Simulation summary

Calculations on a neutral V_Ni center (site 1 of 5) in MoNi₁₄Ge in P4/mmm, no. 123 (32-atom supercell, referenced to the pure elements) with PET-OMat-S (machine-learned potential) yield a formation energy of 1.36 eV.

With DFT-LDA, we obtain for a neutral V_Sb center in Ga₄As₃Sb in I4̄2m, no. 121 (40-atom supercell, referenced to the pure elements) (remark: doubtful: it includes the strain energy of another functional's geometry) a formation energy of 3.35 eV.